DFT results

## Cr$_{2}$Ti$_{3}$Si$_{3}$ [Cmcm]
r²SCAN results
net moment: 0.0 μB/atom

## Ga$_{16}$Ir$_{14}$Co [Fm-3m]
r²SCAN results
net moment: 0.0 μB/atom